Computed values

BaSrFeBiO₆ in F4̄3m, at 8 GPa by PBE (remark: not the ground state) -> maximum local spin moment 2.507 Bohr magnetons